Compound; Symmetry; Functional; Result
Y2Cu2Al; P4/mbm, #127; DFT (r2SCAN); resistivity times mean free path along worst axis 16.4 ×10⁻¹⁶ Ω m²
FeAuSb6; C2/m; r²SCAN+rVV10; "resistivity times mean free path along worst axis 44.2 ×10⁻¹⁶ Ω m²; spin polarisation of current 47 %"
Ta2GeC; P6_3/mmc, #194; DFT (r2SCAN); resistivity times mean free path along worst axis 16.7 ×10⁻¹⁶ Ω m²
Ca3PdPt8; R-3m, #166; DFT (r2SCAN); resistivity times mean free path along worst axis 32.3 ×10⁻¹⁶ Ω m²
Sc4Si2N; I4/mmm; DFT (r2SCAN); "resistivity times mean free path along worst axis 24.3 ×10⁻¹⁶ Ω m²; spin polarisation of current 34 %"
La2IrZnC; P4/mmm, #123; DFT (r2SCAN); resistivity times mean free path along worst axis 16.7 ×10⁻¹⁶ Ω m²
Ba2SrGaO; P4/mmm, #123; r²SCAN+rVV10; resistivity times mean free path along worst axis 56.3 ×10⁻¹⁶ Ω m²
CrIrO4; P2/c, #13; r²SCAN+U; "resistivity times mean free path along worst axis 45.6 ×10⁻¹⁶ Ω m²; spin polarisation of current 85 %"
Ni3P2; C2/m, #12; DFT (r2SCAN); resistivity times mean free path along worst axis 17.3 ×10⁻¹⁶ Ω m²
La2Co3; Cmce; DFT (r2SCAN); resistivity times mean free path along worst axis 61.5 ×10⁻¹⁶ Ω m²
CoIr4Ga3; I4/mmm, #139; DFT (r2SCAN); "resistivity times mean free path along worst axis 23.3 ×10⁻¹⁶ Ω m²; spin polarisation of current 40 %"
Ta4VMo; P4/mmm; DFT (r2SCAN); resistivity times mean free path along worst axis 17.0 ×10⁻¹⁶ Ω m²
ZrTi2NiPd3As4; Pm, #6; DFT (r2SCAN); resistivity times mean free path along worst axis 225 ×10⁻¹⁶ Ω m²
delta-Ga; -; DFT (r2SCAN); resistivity times mean free path along worst axis 11.6 ×10⁻¹⁶ Ω m²
Y2Au8Ga; Immm, #71; DFT (r2SCAN); resistivity times mean free path along worst axis 20.1 ×10⁻¹⁶ Ω m²
Sr3In2Sn2; Immm; DFT (r2SCAN); resistivity times mean free path along worst axis 263 ×10⁻¹⁶ Ω m²
CaYNi8C2; P6/mmm, #191; DFT (r2SCAN); resistivity times mean free path along worst axis 17.8 ×10⁻¹⁶ Ω m²
MgPt5; Cmmm, #65; DFT (r2SCAN); resistivity times mean free path along worst axis 15.9 ×10⁻¹⁶ Ω m²
LaMnC2; Cc; DFT (r2SCAN); "resistivity times mean free path along worst axis 64.9 ×10⁻¹⁶ Ω m²; spin polarisation of current -18 %"
Sr2GeSbAs; P21/m; r²SCAN+rVV10; resistivity times mean free path along worst axis 730 ×10⁻¹⁶ Ω m²
NiPtGa; Pnma, #62; DFT (r2SCAN); resistivity times mean free path along worst axis 29.7 ×10⁻¹⁶ Ω m²
YMg6Zr; P4/mmm, #123; DFT (r2SCAN); resistivity times mean free path along worst axis 34.9 ×10⁻¹⁶ Ω m²
Ta4W3Mn; P4/mmm, #123; DFT (r2SCAN); resistivity times mean free path along worst axis 15.4 ×10⁻¹⁶ Ω m²
TaMn3Ni12; P4/mmm; DFT (r2SCAN); "resistivity times mean free path along worst axis 22.7 ×10⁻¹⁶ Ω m²; spin polarisation of current 18 %"
TbZn2; Imma, #74; DFT (r2SCAN); resistivity times mean free path along worst axis 16.0 ×10⁻¹⁶ Ω m²
TaNb4Sb4; I4/m, #87; DFT (r2SCAN); resistivity times mean free path along worst axis 33.4 ×10⁻¹⁶ Ω m²
Sr2Pd6SiP; R-3m, #166; DFT (r2SCAN); resistivity times mean free path along worst axis 34.1 ×10⁻¹⁶ Ω m²
RhPd2PtGa2; Pmc2_1, #26; DFT (r2SCAN); resistivity times mean free path along worst axis 26.1 ×10⁻¹⁶ Ω m²
HfAu4; Pnma; DFT (r2SCAN); resistivity times mean free path along worst axis 36.7 ×10⁻¹⁶ Ω m²
Sc4P2Se; R-3m, #166; DFT (r2SCAN); resistivity times mean free path along worst axis 62.9 ×10⁻¹⁶ Ω m²
SrCuAg; I-4m2, #119; DFT (r2SCAN); resistivity times mean free path along worst axis 25.8 ×10⁻¹⁶ Ω m²
CaPdGa2; Cmcm, #63; DFT (r2SCAN); resistivity times mean free path along worst axis 16.4 ×10⁻¹⁶ Ω m²